Simulation summary

Task: estimate the PBE0-D3(BJ)//ωB97X-D3(BJ) result for gaseous InH2 (name: indium dihydride) (remark: not checked against measurements).
Answer: vertical ionization energy 7.65 eV, adiabatic ionization energy 6.71 eV, vertical electron affinity 0.88 eV, adiabatic electron affinity 1.32 eV and anion vertical detachment energy 1.61 eV